First-principles data

Na2MgCl4 (No. 7), nonmagnetic calculation / r2SCAN / density ρ 1.77 g/cm3
BiTeBr (No. 156) / vdW-DF3-opt2 / density ρ 6.66 g/cm3 / formation energy ΔE_cp relative to the most competing phases -41 meV atom⁻¹ [lab value: density 6.65 g/cm³ (experimental density)]
eta-Ti3N2 (R-3m) / r2SCAN+rVV10 / density ρ 5.15 g/cm3 / formation energy ΔE_cp relative to the most competing phases 9 meV atom⁻¹ / cohesive energy E_c 6.60 eV per atom / density of states at the Fermi energy 0.34 per eV per atom
Rb2PdC2 (No. 162) / r2SCAN+rVV10 / density ρ 3.86 g/cm3 / formation energy ΔE_cp relative to the most competing phases 13 meV atom⁻¹ / cohesive energy E_c 4.32 eV per atom